Simulation summary

- clean W(110) surface, surface W atom (bonded to 10 W, and to C of the adsorbate; level with the adsorbate-free surface's top heavy atom) beside intact adsorbed acetic acid, adsorbate coverage of 0.88 per nm²: RPBE ΔSCF on r²SCAN+rVV10 geometries (remark: its lab check passed, but had no case like this; at best metastable, as a reacted form is lower) W 4f7/2 binding energy (referenced to the Fermi level, calibrated to one measured line) 31.12 eV, W 4f7/2 core-level shift with respect to the substrate line -0.27 eV